DFT results

Calculations on HfNi2Si (P63/mmc, hexagonal) with r2SCAN (remark: the magnetic order is undecided) yield a net magnetization of 0.0 Bohr magnetons per atom. With AMSET (on r2SCAN's bands), we obtain for HgBi2O5 (Pbca, orthorhombic) an electron mobility in the cell of 45.4 cm2/V·s and a hole drift mobility in the PV cell of 1.5 cm2/V·s. Calculations on InAgSiSe4 (I-4, tetragonal) with HSE06 yield a theoretical smallest direct band-gap energy Eg,dir of 2.49 eV, a mass density of 4.82 g/cc and an E_compound − E_competing phases of 9 meV/atom. Calculations on the (015) Pd4SrSi surface (Pnma, orthorhombic) with r2SCAN yield a work function of 3.8 eV. Calculations on PdSeS (P212121) with r2SCAN yield a ΔHf of -0.3 eV atom⁻¹. With r2SCAN, we obtain for tetragonal CdCu2GeSe4 a volume of 23 A^3/atom. With the RPA on the bulk modulus (on r2SCAN's orbitals), we obtain for TlHf2C (P63/mmc, hexagonal) a B0 (RPA) of 142 GPa. Calculations on Ni5SnAs (P4/mmm) with r2SCAN yield a mass density of 9.03 g/cc, an E_compound − E_competing phases of -8 meV/atom, an atomization energy per atom of 4.39 eV atom⁻¹ and a DOS at the Fermi level of 0.70 per eV per atom.